Computed values

r²SCAN with HSE06 band edges gives an As-for-S substitution in Au3SbS3 in R3c (at the chemical potential limit most favorable to the defect) a defect formation energy at the valence band maximum (q = +1) of 0.38 eV, a defect formation energy at the valence band maximum (q = 0) of 0.87 eV and a defect formation energy at the valence band maximum (q = -1) of 1.83 eV.
r2SCAN gives the (112) surface plane of Ca10Si6F in I-42m (Ca termination above 2 Ca) a work function Φ of 2.64 eV.
r²SCAN+rVV10 gives a substitutionally disordered alloy of Mo0.75Zr0.25Se2 in R3m a mean atomic volume of 21.6 Å^3/atom.
r²SCAN with HSE06 band edges gives a Sb-site vacancy in Li3SmSb2 in P-3m1 (at the chemical potential limit most favorable to the defect) (remark: further charges may be stable) a defect formation energy at the valence band maximum (q = +2) of 1.12 eV, a defect formation energy at the valence band maximum (q = +1) of 0.65 eV and a defect formation energy at the valence band maximum (q = 0) of 0.72 eV.
HSE06 gives a F-for-O substitution in C18H15CrNO3 in P-1 (Wyckoff position 2i (0.41, 0.1, 0.03)) a (+/0) charge transition level above the VBM of 1.61 eV, a donor ionization energy (+/0) of 2.37 eV, an acceptor ionization energy (0/-) of 3.71 eV and a (0/-) charge transition level below the CBM of 0.27 eV.
r2SCAN gives the (10-11) surface plane of PbNb3S6 in P63/mcm (Nb termination above S, S, Nb, S and S) a work function Φ of 4.31 eV.
r²SCAN with HSE06 band edges predicts that a La-for-Sr substitution in Ba2SrO3 in Immm (remark: further charges may be stable) has a (+/0) charge transition level above the VBM of 3.54 eV and a donor ionization energy (+/0) of 0.00 eV.
r2SCAN gives a neutral C vacancy in Al4C2SeS in I-4 (site 2a at 0 0 0, C-rich) a change in net magnetic moment of 0.0 Bohr magnetons.
r²SCAN+rVV10 predicts that a dilute Si solute in 1T-TiSe2 in P-3m1 (remark: it replaces Ti) has a solution enthalpy at the solid solubility limit of 0.78 eV and a volume change of the host lattice of 0.8 Å³ per solute atom.
r²SCAN with HSE06 band edges predicts that a C-for-O substitution in BaTi2O5 in Pnma (on the 4c site with fractional coordinates (0.33, 0.25, 0.07)) (remark: further charges may be stable) has a (4+/3+) charge transition level above the VBM of 2.18 eV, a (4+/3+) charge transition level below the CBM of 2.36 eV, a (3+/2+) charge transition level above the VBM of 2.51 eV, a (3+/2+) charge transition level below the CBM of 2.03 eV, a (2+/-) charge transition level above the VBM of 3.04 eV and a (2+/-) charge transition level below the CBM of 1.50 eV.
r2SCAN predicts that the (2-1-11) surface of Ti6O in P-31m (ending in 3 Ti over O) has a scalar surface stress ½ Tr f (positive if tensile) of 1.7 N/m.
r²SCAN+rVV10 gives GdHBr2 in P63/mmc a ΔHf of -1.74 eV atom⁻¹.